With r²SCAN, we obtain for a pair of hydrogen and oxygen interstitials in Mo [Im-3m] (108 atoms in the defect-free supercell) a H–O separation in the most stable configuration found of 2.38 angstrom.
With ωB97X-D3(BJ), we obtain for an intermediate of the gas-phase silylation Rh(acac)(cod) + SiH2Cl2 → Rh(SiHCl2)(cod) + Hacac (singlet, whose only reacting bonds are the old Rh-O and the new Rh-Si; Hacac: acetylacetone (enol), acac: acetylacetonate, cod: 1,5-cyclooctadiene) a H–O distance (bond formed in the reaction) of 2.43 angstrom and a Mayer bond index of the H-O bond that the reaction creates of 0.00.